We ran HSE06+D3 on K$_{4}$Os$_{2}$TaNbO$_{12}$ (space group I4$_{1}$/amd) and found that its crystal density is 6.97 g cm⁻³.